Simulation summary

When the band of the rock of CH3 bonded to Si (mixed with the antisymmetric Si-C stretch of CH3 bonded to Si; motion of the slab's own bonds; the 2nd highest in wavenumber of 3 such; 5 modes per cell) at the reacting site after the step O-H* + HfCl4 → O-HfCl3* + HCl on (101)-oriented α-cristobalite SiO₂ with 2.4 O–TMS and 2.4 OH surface groups per 100 Å² (1.6 nm² cell) is calculated with r²SCAN+rVV10 (remark: not checked against measurements; one of several forms of this termination; the product may have lower forms; less sure, as it couples to atoms that were held), the infrared intensity (per cell, field normal to the surface) is 39 km/mol.
When the band of the bend of NH bonded to two Si (one mode per cell) at the reacting site after the step N-MoF5* + N2H4 → N-MoF4(NHNH2)* + HF (earlier: MoF6 binds at N-H and loses F as HF; one surface proton had also moved) on β-Si₃N₄(0001) functionalized with NH₂ at 6.0/nm² and NH at 6.0/nm² (1.5 nm² cell) is calculated with GGA-PBEsol (remark: not checked against measurements; the product may have lower forms), the infrared intensity (per cell, field normal to the surface) is 1.5 km/mol.
When the band of the bend of SiH bonded to three Si (8 modes per cell) at the reacting site after the step SiCl4(g) → SiCl3* + Cl* (at two bonded surface atoms (bare Si and bare Si)) on otherwise H-passivated (110) surface of Si (1.3 nm² cell) is calculated with GGA-PBEsol (remark: not checked against measurements; the product may have lower forms; rough, from few k-points), the infrared intensity (per cell, summed over both in-plane directions) is 2000 km/mol.